Within GGA-PBEsol, a Pt substitutional on Cu (Pt_Cu) in tetragonal PdCu₂In (P4/mmm, tetragonal) (1-in-16 replacement) is found to have an energy of substitution of -0.69 eV. Within GGA-PBEsol, Cu substituting for Al in MoSi2-type Au2Al (I4/mmm) (1 in 9) is found to have a density of states N(E) averaged over approximately EF ± 0.4 eV of 0.246 states/eV per atom. Within HSEsol, the (101) surface plane of tetragonal MgSc₄Ag₅ (P4/mmm, tetragonal) (9.8 Å thick layer) is found to have a density of states N(E) averaged over approximately EF ± 0.2 eV of 0.568 states/eV per atom. MnPdTe4 (C2/m) was studied in r²SCAN (remark: doubtful; without LO-TO splitting), where its highest-frequency Γ mode without LO–TO splitting equals 218 cm-1.